Calculated properties

We ran r2SCAN on Rh2VIn (P4/mmm) and found that its bulk modulus is 194 GPa.
When PtRh2Ge (Cmcm, No. 63) is calculated with r2SCAN, the field gradient Vzz (Rh) is -1.25 ×10²¹ V/m², the field gradient's asymmetry (Rh) is 0.05, the field gradient Vzz (Ge) is 8.99 ×10²¹ V/m², the field gradient's asymmetry (Ge) is 0.69, the quadrupole coupling size (Ge) is 42.6 MHz and the highest NQR line (Ge) is 6.82 MHz.